DFT results

At the r²SCAN+rVV10 level, MgBi2 [Cmcm, No. 63] shows a bismuth 6s occupation number per atom of 1.9, an occupied Bi 6s band center relative to the Fermi level of -10.97 eV, a bismuth 6p occupation number per atom of 3.6 and an occupied Bi 6p band center relative to the Fermi level of -2.69 eV.
At the DFT-r2SCAN level, Zr6Co2Sn [Immm, No. 71] shows a zirconium 4d occupation number per atom of 3.1, an occupied Zr 4d band center relative to the Fermi level of -1.75 eV, a cobalt 3d occupation number per atom of 7.8, an occupied Co 3d band center relative to the Fermi level of -2.15 eV, a tin 5s occupation number per atom of 1.3 and an occupied Sn 5s band center relative to the Fermi level of -8.24 eV.
According to r²SCAN+rVV10, Ca3AlAs3 [Cmce, No. 64] has an aluminum 3p occupation number per atom of 2.0, an arsenic 4s occupation number per atom of 1.6, a VBM-referenced center of mass of the occupied As 4s partial DOS of -9.90 eV, an arsenic 4p occupation number per atom of 4.6 and a VBM-referenced center of mass of the occupied As 4p partial DOS of -1.62 eV.
At the DFT-r2SCAN level, Pd8GaGe2 [C2/m] shows a germanium 4s occupation number per atom of 1.4, an occupied Ge 4s band center relative to the Fermi level of -9.48 eV, a germanium 4p occupation number per atom of 2.6 and an occupied Ge 4p band center relative to the Fermi level of -4.38 eV.
According to DFT-r2SCAN, Mo2Cr [P-3m1, No. 164] has a molybdenum 4d occupation number per atom of 5.2, an occupied Mo 4d band center relative to the Fermi level of -2.78 eV, a chromium 3d occupation number per atom of 4.9 and an occupied Cr 3d band center relative to the Fermi level of -2.33 eV.
According to r²SCAN+rVV10, CsCuZrTeS2 [Cmcm] has a cesium 5p occupation number per atom of 6.0, an occupied Cs 5p band center relative to the Fermi level of -9.84 eV, a copper 3d occupation number per atom of 9.7, an occupied Cu 3d band center relative to the Fermi level of -3.26 eV, a zirconium 4d occupation number per atom of 2.7 and a tellurium 5s occupation number per atom of 1.8.
According to DFT-r2SCAN, GdOF [R-3m] has a fluorine 2p occupation number per atom of 5.6 and a VBM-referenced center of mass of the occupied F 2p partial DOS of -3.91 eV.
At the DFT-r2SCAN level, YCoGa2 [Cmmm, No. 65] shows a gallium 4p occupation number per atom of 2.4 and an occupied Ga 4p band center relative to the Fermi level of -2.82 eV.
According to DFT-r2SCAN, Sc2Cu2Zn [Immm, No. 71] has a scandium 3d occupation number per atom of 2.0, an occupied Sc 3d band center relative to the Fermi level of -1.87 eV, a copper 3d occupation number per atom of 9.7, an occupied Cu 3d band center relative to the Fermi level of -3.64 eV, a zinc 3d occupation number per atom of 9.9 and an occupied Zn 3d band center relative to the Fermi level of -7.32 eV.
At the DFT-r2SCAN level, monoclinic V6C5 [C2/m] shows a vanadium 3d occupation number per atom of 3.8, an occupied V 3d band center relative to the Fermi level of -3.39 eV, a carbon 2p occupation number per atom of 3.3 and an occupied C 2p band center relative to the Fermi level of -4.70 eV.
According to DFT-r2SCAN, SrAg [Cmcm, No. 63] has a silver 4d occupation number per atom of 9.9 and an occupied Ag 4d band center relative to the Fermi level of -5.03 eV.
According to DFT-r2SCAN, Pd4Pt4Bi [I4/mmm] has a palladium 4d occupation number per atom of 9.3, an occupied Pd 4d band center relative to the Fermi level of -2.66 eV, a platinum 5d occupation number per atom of 9.0, an occupied Pt 5d band center relative to the Fermi level of -3.00 eV, a bismuth 6s occupation number per atom of 1.7 and an occupied Bi 6s band center relative to the Fermi level of -11.41 eV.
According to DFT-r2SCAN, Na6OCl4 [R-3c, No. 167] has an oxygen 2p occupation number per atom of 5.5, a VBM-referenced center of mass of the occupied O 2p partial DOS of -0.34 eV, a chlorine 3p occupation number per atom of 5.8 and a VBM-referenced center of mass of the occupied Cl 3p partial DOS of -3.78 eV.
At the DFT-r2SCAN level, MnFeIrAl [F-43m, No. 216] shows a manganese 3d occupation number per atom of 5.6, an occupied Mn 3d band center relative to the Fermi level of -2.77 eV, an iron 3d occupation number per atom of 6.9, an occupied Fe 3d band center relative to the Fermi level of -2.11 eV, an iridium 5d occupation number per atom of 8.2 and an occupied Ir 5d band center relative to the Fermi level of -3.51 eV.
At the DFT-r2SCAN level, PrGa2Al2 [I4/mmm] shows an aluminum 3p occupation number per atom of 2.0 and an occupied Al 3p band center relative to the Fermi level of -4.24 eV.
At the r²SCAN+rVV10 level, Tl5PS4Cl2 [Amm2, No. 38] shows a thallium 6s occupation number per atom of 1.9, a VBM-referenced center of mass of the occupied Tl 6s partial DOS of -4.16 eV, a thallium 6p occupation number per atom of 0.9, a phosphorus 3p occupation number per atom of 2.8, a sulfur 3p occupation number per atom of 4.5 and a VBM-referenced center of mass of the occupied S 3p partial DOS of -2.42 eV.
At the DFT-r2SCAN level, NbPdPt [Imm2] shows a niobium 4d occupation number per atom of 4.1, an occupied Nb 4d band center relative to the Fermi level of -2.75 eV, a palladium 4d occupation number per atom of 9.2, an occupied Pd 4d band center relative to the Fermi level of -3.41 eV, a platinum 5d occupation number per atom of 8.9 and an occupied Pt 5d band center relative to the Fermi level of -3.76 eV.
At the DFT-r2SCAN level, Sc4SbSe2S [P2/m, No. 10] shows a scandium 3d occupation number per atom of 1.9, an occupied Sc 3d band center relative to the Fermi level of -3.11 eV, an antimony 5s occupation number per atom of 1.5, an occupied Sb 5s band center relative to the Fermi level of -10.25 eV, an antimony 5p occupation number per atom of 4.0 and an occupied Sb 5p band center relative to the Fermi level of -3.16 eV.
At the DFT-r2SCAN level, SrYb2(PO4)2·2H2O [C2/m] shows an ytterbium 5d occupation number per atom of 0.8, an occupied Yb 5d band center relative to the Fermi level of -7.83 eV, an ytterbium 4f occupation number per atom of 13.7, an occupied Yb 4f band center relative to the Fermi level of -0.16 eV, a hydrogen 1s occupation number per atom of 0.2 and an occupied H 1s band center relative to the Fermi level of -11.00 eV.
At the r²SCAN+U+rVV10 level, Al2TiBr8 [C2/c, No. 15] shows an aluminum 3p occupation number per atom of 1.6, a titanium 3d occupation number per atom of 2.6, a VBM-referenced center of mass of the occupied Ti 3d partial DOS of -1.00 eV, a bromine 4p occupation number per atom of 5.4 and a VBM-referenced center of mass of the occupied Br 4p partial DOS of -3.26 eV.
According to r²SCAN+rVV10, RbMgScTe3 [P21/m] has a rubidium 4p occupation number per atom of 6.0, a VBM-referenced center of mass of the occupied Rb 4p partial DOS of -11.27 eV, a scandium 3d occupation number per atom of 1.6, a VBM-referenced center of mass of the occupied Sc 3d partial DOS of -1.86 eV, a tellurium 5s occupation number per atom of 1.8 and a VBM-referenced center of mass of the occupied Te 5s partial DOS of -10.38 eV.
At the DFT-r2SCAN level, Nb2Mn3Co [P63/mmc, No. 194] shows a niobium 4d occupation number per atom of 4.4, an occupied Nb 4d band center relative to the Fermi level of -2.25 eV, a manganese 3d occupation number per atom of 5.7, an occupied Mn 3d band center relative to the Fermi level of -2.55 eV, a cobalt 3d occupation number per atom of 7.8 and an occupied Co 3d band center relative to the Fermi level of -2.46 eV.
At the r²SCAN+rVV10 level, C12H8Cl2N2 [P21/c] shows a carbon 2p occupation number per atom of 2.8, a VBM-referenced center of mass of the occupied C 2p partial DOS of -4.94 eV, a hydrogen 1s occupation number per atom of 0.7, a VBM-referenced center of mass of the occupied H 1s partial DOS of -5.95 eV, a nitrogen 2p occupation number per atom of 3.2 and a VBM-referenced center of mass of the occupied N 2p partial DOS of -4.06 eV.
According to r²SCAN+rVV10, Li2AgSbBr6 [R3, No. 146] has a silver 4d occupation number per atom of 9.9, a VBM-referenced center of mass of the occupied Ag 4d partial DOS of -2.27 eV, an antimony 5s occupation number per atom of 2.0, a VBM-referenced center of mass of the occupied Sb 5s partial DOS of -7.85 eV, an antimony 5p occupation number per atom of 2.1 and a bromine 4p occupation number per atom of 5.5.
At the DFT-r2SCAN level, La2Pt3Ga4Sn [P-4m2, No. 115] shows a gallium 4s occupation number per atom of 1.1, an occupied Ga 4s band center relative to the Fermi level of -6.70 eV, a gallium 4p occupation number per atom of 2.1, an occupied Ga 4p band center relative to the Fermi level of -3.17 eV, a tin 5s occupation number per atom of 1.2 and an occupied Sn 5s band center relative to the Fermi level of -8.00 eV.
At the r²SCAN+U level, YMoO3 [Pnma] shows an yttrium 4d occupation number per atom of 1.2, a VBM-referenced center of mass of the occupied Y 4d partial DOS of -4.26 eV, a molybdenum 4d occupation number per atom of 4.1, a VBM-referenced center of mass of the occupied Mo 4d partial DOS of -2.81 eV, an oxygen 2p occupation number per atom of 5.0 and a VBM-referenced center of mass of the occupied O 2p partial DOS of -3.84 eV.
According to DFT-r2SCAN, Ca2LaPt2 [P21/m] has a lanthanum 5d occupation number per atom of 2.2, an occupied La 5d band center relative to the Fermi level of -2.67 eV, a lanthanum 4f occupation number per atom of 0.2, an occupied La 4f band center relative to the Fermi level of -2.55 eV, a platinum 5d occupation number per atom of 9.2 and an occupied Pt 5d band center relative to the Fermi level of -3.22 eV.
According to DFT-r2SCAN, Bi6ZnO7(PO4)2 [C2, No. 5] has a bismuth 6s occupation number per atom of 1.8, a VBM-referenced center of mass of the occupied Bi 6s partial DOS of -8.01 eV, a bismuth 6p occupation number per atom of 1.3, a VBM-referenced center of mass of the occupied Bi 6p partial DOS of -3.48 eV, a zinc 3d occupation number per atom of 9.9 and a VBM-referenced center of mass of the occupied Zn 3d partial DOS of -4.35 eV.
According to DFT-r2SCAN, BaNi2Ge2 [I4/mmm, No. 139] has a germanium 4p occupation number per atom of 3.3 and an occupied Ge 4p band center relative to the Fermi level of -2.97 eV.
According to DFT-r2SCAN, CaIrIn2Ga2 [Pmma] has a gallium 4s occupation number per atom of 1.1, an occupied Ga 4s band center relative to the Fermi level of -6.55 eV, a gallium 4p occupation number per atom of 2.1 and an occupied Ga 4p band center relative to the Fermi level of -3.74 eV.
At the r²SCAN+rVV10 level, C6H10N8O12Sr [C2/c] shows a carbon 2p occupation number per atom of 2.4, a VBM-referenced center of mass of the occupied C 2p partial DOS of -4.88 eV, an oxygen 2p occupation number per atom of 4.6, a VBM-referenced center of mass of the occupied O 2p partial DOS of -3.53 eV, a nitrogen 2p occupation number per atom of 2.8 and a VBM-referenced center of mass of the occupied N 2p partial DOS of -5.23 eV.
According to DFT-r2SCAN, Zr3Ir7Si4 [C2/m] has a zirconium 4d occupation number per atom of 3.0, an occupied Zr 4d band center relative to the Fermi level of -3.08 eV, an iridium 5d occupation number per atom of 8.0, an occupied Ir 5d band center relative to the Fermi level of -3.62 eV, a silicon 3p occupation number per atom of 2.9 and an occupied Si 3p band center relative to the Fermi level of -4.78 eV.